Computed values

(110) B3 aluminum arsenide surface, 4.0 Å slab / GGA-PBEsol / VBM depth below vacuum: 5.66 eV [experimental value: AlAs (F-43m): ionisation energy = 6 eV]
Pb4Cd3Te2SSe4 (space group Cm) / SevenNet-l3i5 (machine-learned potential) / formation energy per atom: -0.47 eV atom⁻¹
CsZn2BO3Cl2 (space group R32), N substituting for O, 1 in 12 / HSE / calculated highest occupied to lowest unoccupied eigenvalue gap: 3.088 eV / total spin magnetic moment of the cell: 1 μB / highest spin moment of any atom: 0.513 μB
nickel trialuminide (space group Pmmm), neutral Ni antisite on the Al site (next to 10 Al and 2 Ni), nickel-rich, 32 atoms/cell / AM05 (remark: doubtful: it includes the strain energy of another functional's geometry) / formation energy: -1.60 eV
(11-20) Pb2CdSnSe4 surface (space group R3m), 10.5 Å slab / revTPSS (remark: doubtful: it includes the strain energy of another functional's geometry) / specific surface energy: 0.36 J/m²
Al8PAs5Sb2 (space group Pm), neutral Al self-interstitial, supercell size: 48 atoms / RS-DDH / highest spin moment of any atom: 0.010 μB
Ta4Nb2VC7 (space group R3m) / r²SCAN / formation energy per atom: -0.69 eV atom⁻¹
Zr8NO3 (space group C2/m), neutral C interstitial, supercell size: 36 atoms / GGA-PBEsol / mean density of states in a window of roughly ±0.4 eV centred on E_F: 0.463 states/eV per atom
ZnGaBi (space group F-43m), neutral Zn vacancy, 24-atom cell, from the pure elements / GGA-PBEsol (remark: doubtful) / formation energy: -0.05 eV
Ta3NbMoS10 (space group R3m), neutral vacant S site (site 4 of 10), supercell size: 45 atoms / mBEEF / mean density of states in a window of roughly ±0.4 eV centred on E_F: 0.484 states/eV per atom
NaHS (space group R3m) / DFT-LDA / calculated lowest direct band-gap energy E_dir: 2.878 eV
Nb8AsP7 (space group P1), neutral Nb vacancy (site 1 of 5), 32-atom cell, from the pure elements / r²SCAN / formation energy: 4.44 eV